With PBE0, we obtain for the silicon–fluorine complex (SiGa–FO) in monoclinic Ga$_{2}$O$_{3}$ a binding energy (positive if they attract) (F_O(+1) + Si_Ga(+1) → F_O–Si_Ga(+2)) of -0.73 eV.